{"formula": "Nb4B7C", "sg": "P-6m2, #187", "xc": "PBEsol", "remark": "doubtful: the cell and its end members may not have kept one structure", "alloy formation enthalpy from the P63/mmc parent compounds NbB2 and NbC2 [meV per atom]": -10.38}
{"formula": "Nb4BC7", "sg": "P-6m2, #187", "xc": "HISS", "remark": "doubtful: the cell and its end members may not have kept one structure", "alloy formation enthalpy from the P63/mmc parent compounds NbB2 and NbC2 [meV per atom]": -80.62}